First-principles data

According to r²SCAN, CrSnSe₃ [R3̄] has a DOS at EF of 0.39 per eV per atom.
According to r2SCAN + spin-orbit coupling, K2NHS2O6 [C2/c] has a valence-band spin splitting Δv of 0.00 meV, a spin-splitting parameter α of the valence band of 0.00 eV Å, a spin-orbit-induced spin splitting in the conduction band of 0.00 meV and a linear spin-splitting coefficient of the conduction band of 0.00 eV Å.
According to r2SCAN+rVV10, CsBSe₂ [C2/c] has a me* at 8° from the ab-plane normal of 0.46 m₀, an effective electron mass at 8° to the a direction of 0.57 m₀ and an electron effective mass along the b axis of 3.2 m₀.
At the r2SCAN+rVV10 level, Y₅AlBi₂ [Pbam] shows a total spin magnetization with SOC of 2.49 μB per formula unit.
At the r²SCAN level, Sc₃Pd₂Al₃Si [P6̄2m] shows a scandium electric field gradient (Vzz) of 2.13 ×10²¹ V/m², a quadrupole asymmetry parameter for scandium of 0.64, a Sc NQCC (absolute value) of 11.3 MHz, a highest pure quadrupole resonance frequency of scandium of 2.32 MHz, a palladium electric field gradient (Vzz) of 9.82 ×10²¹ V/m² and a quadrupole asymmetry parameter for palladium of 0.00.
At the r²SCAN level, Sc₃RuGaAl₂Ge₂ [Amm2] shows a volume of 17.4 Å3/atom.
According to r²SCAN, Np₂Co₂In [P4/mbm] has an intensity reflection coefficient at 450 nm of 53 %, an intensity reflection coefficient at 550 nm of 54 %, an intensity reflection coefficient at 633 nm of 58 % and an intensity reflection coefficient at 650 nm of 58 %.
At the r²SCAN level, LuAsO4 [I41/amd] shows a valence-band hole effective mass within the ab plane of 2.9 m₀ and a mh* (∥ c) of 4.5 m₀.